DFT results

HSE06-D3(BJ)//r²SCAN+rVV10 run on Si(001) 2x1 (rest of the surface covered with Cl), reaction Ge2H6(g) → Ge2H5* + H* (dissociative adsorption) at the two atoms of one dimer (bare Si and bare Si), periodic cell with a 2.36 nm² cross section (remark: not checked against measurements) finished: E(pre-reaction complex) − E(surface) − E(gas-phase reactant) = -0.95 eV, E(product) − E(separated reactants) = -2.89 eV
rev-vdW-DF2//r²SCAN+rVV10 run on α-cristobalite SiO2(101) surface with 4.9 single silanols/nm², etch step (*O)3SiCl + HF(g) → (*O)3SiF + HCl(g) (HF replacing Cl), periodic slab with a lateral area of 1.63 nm² (remark: not checked against measurements) finished: E_ads = E(surface + reactant) − E(surface) − E(reactant) = -0.65 eV, reaction energy from separated reactants to separated products = -0.46 eV, E(adsorbed products) − E(separated reactants) = -0.77 eV, E_des of the gaseous product = 0.31 eV
HSE06-D3(BJ)//r²SCAN+rVV10 with a ωB97M-V cluster correction run on otherwise H-covered Si(110), reaction Ge2H6(g) → GeH3* + GeH3* (dissociative adsorption; GeH3 goes to the Si atom and GeH3 to the Ge atom) at two bonded surface atoms (bare Si and bare Ge), 1.25 nm² cell (remark: not checked against measurements) finished: adsorption energy before reaction, E(adsorbed) − E(separated) = -0.59 eV
RPBE//r²SCAN+rVV10 run on F/NH-terminated a-Si3N4 (4.3 F/nm², 4.3 NH/nm²), etch step (*N)2SiF2 + CH3F(g) → (*N)SiF3 + *N(CH3) (CH3F breaking the Si-N back bond; once the site has reacted with 1 HF), Si site with initial bond lengths Si-F 1.58, 1.58 Å and Si-N 1.72, 1.74 Å, breaking the 1.72 Å bond, 1.16 nm² cell (remark: not checked against measurements; one patch of a glass that a learned potential made; one site of one small amorphous model; the surface is metastable, as it has a lower form) finished: E_ads = E(surface + reactant) − E(surface) − E(reactant) = 0.05 eV, energy of reaction from isolated reactants to product at the most favorable site sampled = -0.78 eV